| Crystal | System | Functional | Remark | Result |
|---|---|---|---|---|
| shorted MFM stack of RuAl(110)/o-ZrO2(001) (Pca21)/RuAl(110) | 8 cation planes thick, CsCl-type RuAl strained to fit the film, abrupt single-domain model, polarization counted from cubic fluorite, polarized from bottom to top, with one O moved from the film's outermost layer into the electrode at the bottom interface, one per 80 Å², neutral cell, planes counted from the interface that the polarization points away from | r²SCAN+rVV10 | not checked against measurements | cation ⟨q_Bader⟩ in cation layer 7 2.68 e; cation ⟨q_Bader⟩ in cation layer 8 2.35 e |
| zero-bias MIM junction of FE Hf0.5Zr0.5O2(001) (Pca2_1) with W(110) on both sides | film of 8 cation layers, cation-ordered alloy, lattice-matched bcc W, sharp interfaces and a single domain, cubic fluorite as the P = 0 reference, upward polarization, one extra H atom between bottom-counted cation planes 1 and 2, areal density (1/79) Å⁻², no net charge in the cell, plane numbering starting at the interface P points away from | r²SCAN+rVV10 | not checked against measurements | cation ⟨q_Bader⟩ in cation layer 7 2.66 e; cation ⟨q_Bader⟩ in cation layer 8 2.28 e |
| (001)-oriented ferroelectric KNbO3 film (P4mm) sandwiched between short-circuited TiN(001) electrodes | 16 cation planes thick, ending in NbO2 below and KO above, rock-salt TiN strained to fit the film, started as one domain, polarized away from the top interface, planes counted from the interface that the polarization points away from | r²SCAN+rVV10 | not checked against measurements; the electrode is strained by up to 6.0% | cation ⟨q_Bader⟩ in cation layer 7 0.83 e; cation ⟨q_Bader⟩ in cation layer 8 2.84 e; cation ⟨q_Bader⟩ in cation layer 9 0.83 e; cation ⟨q_Bader⟩ in cation layer 10 2.84 e; cation ⟨q_Bader⟩ in cation layer 11 0.83 e; cation ⟨q_Bader⟩ in cation layer 12 2.84 e |
| (001)-oriented ferroelectric PbTiO3 film (P4mm) sandwiched between short-circuited VN(001) electrodes | 16 cation planes thick, ending in TiO2 below and PbO above, rock-salt VN strained to fit the film, abrupt single-domain model, polarized toward the top interface, planes counted from the interface that the polarization points away from | r²SCAN+rVV10 | not checked against measurements; the electrode is strained by up to 5.3% | cation ⟨q_Bader⟩ in cation layer 7 2.29 e; cation ⟨q_Bader⟩ in cation layer 8 1.43 e; cation ⟨q_Bader⟩ in cation layer 9 2.29 e; cation ⟨q_Bader⟩ in cation layer 10 1.43 e; cation ⟨q_Bader⟩ in cation layer 11 2.29 e; cation ⟨q_Bader⟩ in cation layer 12 1.43 e |
| (001)-oriented SrRuO3/P4mm-PbTiO3/SrRuO3 heterostructure with RuO2-terminated electrodes under short-circuit boundary conditions | 17 cation planes thick, ending in PbO, cubic perovskite SrRuO3 strained to fit the film, abrupt single-domain model, with La in place of all the outermost cations at its top interface, polarized away from the top interface, reached by spontaneous reversal from the opposite polarity, planes counted from the interface that the polarization points away from | r²SCAN+rVV10 | not checked against measurements | cation ⟨q_Bader⟩ in cation layer 7 1.43 e; cation ⟨q_Bader⟩ in cation layer 8 2.30 e; cation ⟨q_Bader⟩ in cation layer 9 1.43 e; cation ⟨q_Bader⟩ in cation layer 10 2.30 e; cation ⟨q_Bader⟩ in cation layer 11 1.43 e; cation ⟨q_Bader⟩ in cation layer 12 2.30 e |
| shorted MFM stack of RuAl(110)/o-HfO2(001) (Pca21)/RuAl(110) | 8 cation planes thick, CsCl-type RuAl strained to fit the film, abrupt single-domain model, polarization counted from cubic fluorite, polarized from bottom to top, with one O moved from the film's outermost layer into the electrode at the top interface, one per 79 Å², neutral cell, planes counted from the interface that the polarization points away from | r²SCAN+rVV10 | not checked against measurements | cation ⟨q_Bader⟩ in cation layer 7 2.64 e; cation ⟨q_Bader⟩ in cation layer 8 2.28 e |
| a shorted capacitor of polar (Pca21) Hf0.5Zr0.5O2 (001) between Ti-ended TiN(111) electrodes | 8 cation planes thick, ordered alloy, rock-salt TiN strained to fit the film, abrupt single-domain model, polarization counted from cubic fluorite, polarized from bottom to top, with one added H atom between cation planes 2 and 3 from the bottom, one per 79 Å², neutral cell, planes counted from the interface that the polarization points away from | r²SCAN+rVV10 | not checked against measurements; the defect may be spread over several sites; the film became distorted at an interface | cation ⟨q_Bader⟩ in cation layer 7 2.53 e; cation ⟨q_Bader⟩ in cation layer 8 1.95 e |
| zero-bias MIM junction of FE ZrO2(001) (Pca2_1) with Ru(0001) on both sides | 8 cation planes thick, hcp Ru strained to fit the film, abrupt single-domain model, polarization counted from cubic fluorite, polarized from bottom to top, with one O moved from the film's outermost layer into the electrode at the top interface, one per 80 Å², neutral cell, planes counted from the interface that the polarization points away from | r²SCAN+rVV10 | not checked against measurements; the electrode is strained by up to 5.5% | cation ⟨q_Bader⟩ in cation layer 7 2.67 e; cation ⟨q_Bader⟩ in cation layer 8 2.36 e |